Simulation summary

[r2SCANh] AlSbTe in R3: ΔEf = -0.36 eV/atom